Calculated properties

Formula; Symmetry; System; Method; Result
Ba2Ti2Se3Te3; P-6m2; lattice parameters set to Ba2Zr2Se3Te3 values; DFT (PBE); "mean nearest-neighbour distance 2.897 angstrom; mean Ti-site bond distance (CN = 8) 2.853 angstrom"
ordered Ge0.125Si0.875; R3m; -; DFT-LDA; calculated smallest direct gap 1.237 eV
ordered Ge0.5Si0.5C; P3m1; -; HSE06@PBE; calculated bandgap 2.59 eV
K2CaC2O6; R-3m; +3% biaxial strain in the (0001) plane, other dimensions held; MACE-MPA-0 (machine-learned potential); "strain energy 11.74 meV/atom; average in-plane normal stress (+ tensile, − compressive) 3.924 GPa"
CaZn2PSb; Pmmm; -; DFT (PBEsol); formation energy per atom -0.38 eV atom⁻¹
Na8InHg3Pb4; P-6m2; +1.5% biaxial strain in the (0001) plane; PET-MAD-S 1.6 (machine-learned potential); "strain energy 2.455 meV/atom; average in-plane normal stress (+ tensile, − compressive) 0.876 GPa"
Ag2CuAl; P2/m; -; DFT (PBEsol); density of states within about 0.4 eV of the Fermi energy 0.252 states/eV per atom
HfMoN2; P-6m2; +2% biaxial strain in the (0001) plane, other dimensions held; PET-MAD-S 1.6 (machine-learned potential); lowest q = 0 optical phonon frequency ν_opt (minus sign if imaginary) 109.5 1/cm